chalcopyrite silver gallium sulfide (space group I-42d) | LDA | lattice parameter a 5.592 angstrom | unit cell dimension c 10.50 angstrom; vs observed: a = 5.763, c = 10.313 Å (single crystal, 298 K, X-ray diffraction)
CuIn4 (space group Ccce) | PET-OMAD-S (machine-learned potential) | formation energy from the elements 0.0 eV per atom
KSb2 (space group C2/m) | HSE06@PBE | calculated minimum direct energy gap 1.186 eV
GaTaC2 (space group R3m) | rev-vdW-DF2 | calculated minimum direct energy gap 1.555 eV
B2 MnHg, neutral Hg-site vacancy, 32-atom simulation cell | PBE | mean outward displacement of first-shell atoms from the defect site -0.087 angstrom | largest atomic shift in the host crystal 0.088 angstrom
Zr3Si3N8 (space group R3), Ge substituting for N (next to 3 Zr), 1 of 16 replaced | B3LYP | calculated energy separation between the highest filled and lowest empty states 1.065 eV | M_tot per cell 1 Bohr magnetons | largest local magnetic moment (spin contribution) 0.116 Bohr magnetons
gamma-indium monoselenide (space group R3m), two-dimensional crystal, 1L nanosheet | r²SCAN+D3(BJ) | energy of cleavage 0.3 J/m2
MnP-type nickel monosilicide | r2SCAN | D(E) averaged from about 0.2 eV below to about 0.2 eV above E_F 0.259 states/eV per atom
cubic europium(II) fluoride, S substituting for F, 1 of 16 replaced | SevenNet-l3i5 (machine-learned potential) | substitutional energy 3.4 eV
SrBiSbO6 (space group P312) | r2SCAN | bulk elastic modulus 91 GPa
Al2SbAs (space group P-4m2), Si substituting for Al, 1 of 16 replaced | PBEsol | lattice parameter a 4.197 angstrom | unit cell dimension c 5.901 angstrom | average distance from the dopant site to its 4 nearest neighbors 2.538 angstrom | ΔV/V (per-atom volumes) -0.095 %
InTiAs2(11-20) (space group P3m1), film 6.3 angstroms in thickness | PBE | valence band maximum below the vacuum level 4.9 eV
Li2SbAsO6 (space group R3) | PBEsol (remark: doubtful) | directionally averaged hole effective mass (harmonic mean) 3.107 m_0
Heusler MnNi2Ge(110), film 4.1 angstroms in thickness | PBE | work function φ 4.3 eV
ReNCl4 (space group I4), neutral Re vacancy, 24-atom cell | r²SCAN+rVV10 | M_tot per cell 1 Bohr magnetons | largest local magnetic moment (spin contribution) 0.524 Bohr magnetons
K2AgAs (space group Cmcm) | PBEsol | Hill-averaged shear modulus G_H 11.88 GPa | Young's modulus (Voigt–Reuss–Hill average) 30.39 GPa | Poisson's ratio (Hill) 0.279 | aggregate compressional wave velocity V_P 3.222 km/s | transverse acoustic velocity v_T in polycrystalline form 1.784 km/s | Debye temperature from elastic wave velocities 192.6 K
TaIrSi2 (space group Pmn21) | MACE-MPA-0 (machine-learned potential) | volume 14 Å3/atom
BiTeI (space group P63mc), sheet, 1 layer | PBE+D3(BJ) (remark: doubtful) | E_vac − E_CBM 3.9 eV
Zr2CS MAX phase (space group P63/mmc) | AM05 | D(E) averaged from about 0.4 eV below to about 0.4 eV above E_F 0.236 states/eV per atom
beta-cadmium indium selenide (space group I-4), neutral In on the Cd site, 35-atom simulation cell | r2SCAN | mean outward displacement of first-shell atoms from the defect site 0.000 angstrom | largest atomic shift in the host crystal 0.049 angstrom
In3Al2As5 (space group Imm2) | HSE06@PBE | calculated band-gap energy 1.1 eV
theta-Al2O3 (space group C2/m), (110) surface, 11.4 Å film | HSE06@PBE | calculated band-gap energy 5.0 eV; vs observed: bulk Al2O3 (θ, C2/m): band gap 7.4 eV
SrCu2As2 (space group I4/mmm), Li substituting for Cu, 1 of 10 replaced | LDA (remark: doubtful: it includes the strain energy of another functional's geometry) | substitutional energy -1.1 eV
Al2NP (space group P3m1), (11-20) surface, 6.9 Å film | vdW-DF-C09 | valence band maximum below the vacuum level 5.2 eV